DFT results

HSE06 run on Cu2CdSnSe3S (space group Cm) finished: calculated band gap = 0.82 eV
an optimally tuned hybrid with spin-orbit coupling run on zinc-blende CdS (space group F-43m, no. 216) finished: calculated band gap = 2.63 eV; vs measured: band gap = 2.42 eV (sphalerite, 298 K)